Computed values

Crystal; Space group; Case; Theory; Remark; Result
Lu2Sn2O7; Fd-3m; interstitial Lu, in the growth that favours it most; r2SCAN with HSE06 band edges; further charges may be stable; formation energy (charge +3, Fermi level at VBM) -2.93 eV
wurtzite-derived ZnSiN2; -; N on the Zn site, growth conditions most conducive to defect formation; r2SCAN with HSE06 band edges; -; "formation energy (charge +3, Fermi level at VBM) 5.41 eV; formation energy (charge +2, Fermi level at VBM) 5.08 eV; formation energy (charge +1, Fermi level at VBM) 5.93 eV; formation energy (charge 0, Fermi level at VBM) 7.88 eV; formation energy (charge -1, Fermi level at VBM) 10.12 eV; formation energy (charge -2, Fermi level at VBM) 13.84 eV"
Cu2SiSe3; Cc, #9; substitutional Al on the Si site, growth conditions most conducive to defect formation; r2SCAN with HSE06 band edges; -; "formation energy (charge 0, Fermi level at VBM) 0.58 eV; formation energy (charge -1, Fermi level at VBM) 0.63 eV"
BeSiAsP; I212121, #24; substitutional Cr on the Be site, growth conditions most conducive to defect formation; r2SCAN with HSE06 band edges; -; "formation energy (charge +2, Fermi level at VBM) 0.74 eV; formation energy (charge +1, Fermi level at VBM) 0.72 eV; formation energy (charge 0, Fermi level at VBM) 1.48 eV; formation energy (charge -1, Fermi level at VBM) 2.85 eV"
aragonite CaCO3; Pnma; Pr on Ca's site, in the growth that favours it most; r2SCAN with HSE06 band edges; further charges may be stable; "formation energy (charge +1, Fermi level at VBM) -3.05 eV; formation energy (charge 0, Fermi level at VBM) 2.05 eV; formation energy (charge -1, Fermi level at VBM) 5.52 eV"
PdSe; P42/mbc, #135; substitutional S on the Se site, 8g site at (0.4, 0.9, 0.25), under growth conditions most favorable to the defect; r2SCAN with HSE06 band edges; -; formation energy (charge 0, Fermi level at VBM) 0.05 eV
As2SeS2; P21/c; N on S's site, site 4e at 0.37 0.63 0.38, in the growth that favours it most; r2SCAN+rVV10 with HSE06 band edges; further charges may be stable; "formation energy (charge +3, Fermi level at VBM) 3.15 eV; formation energy (charge +2, Fermi level at VBM) 2.90 eV; formation energy (charge +1, Fermi level at VBM) 3.04 eV; formation energy (charge 0, Fermi level at VBM) 3.00 eV; formation energy (charge -1, Fermi level at VBM) 3.59 eV"
Bi2Ti4O11; C2/c, #15; vacancy on the Bi sublattice, growth conditions most conducive to defect formation; r2SCAN with HSE06 band edges; -; "formation energy (charge +1, Fermi level at VBM) 2.36 eV; formation energy (charge 0, Fermi level at VBM) 4.09 eV; formation energy (charge -3, Fermi level at VBM) 7.31 eV"
TlNdS2; R-3m, #166; substitutional F on the S site, growth conditions most conducive to defect formation; r2SCAN+rVV10 with HSE06 band edges; -; "formation energy (charge +1, Fermi level at VBM) 0.24 eV; formation energy (charge 0, Fermi level at VBM) 2.14 eV"
Bi4Ti3O12; Pc, #7; substitutional Pb on the Bi site, lattice site 2a (0.45 0.25 0.74), growth environment most favourable for its incorporation; r2SCAN with HSE06 band edges; -; "formation energy (charge +1, Fermi level at VBM) -0.18 eV; formation energy (charge 0, Fermi level at VBM) 1.12 eV; formation energy (charge -1, Fermi level at VBM) 1.98 eV"
InAlN2; Pmc21; interstitial Al, in equilibrium with the phases into which the crystal would decompose; r2SCAN with HSE06 band edges; further charges may be stable; formation energy (charge +3, Fermi level at VBM) 0.28 eV
MoSeS; P-6m2; interstitial S, in the growth that favours it most; r2SCAN+rVV10 with HSE06 band edges; further charges may be stable; "formation energy (charge 0, Fermi level at VBM) 3.43 eV; formation energy (charge -1, Fermi level at VBM) 5.02 eV; formation energy (charge -2, Fermi level at VBM) 6.08 eV"